Computed values

1. tetragonal RuNi3Al4 (space group P4/mmm): GGA-PBEsol bulk modulus 182 GPa
2. monoclinic ordered Hg0.25Zn0.75S (space group Pm), neutral missing S atom (site 4 of 4), vs. pure elements, 32 atoms/cell: r²SCAN formation energy 1.4 eV